Calculated properties

r2SCAN+U predicts that a (10-10) slab of 4H-strontium manganite has an ionization energy of 4.8 eV.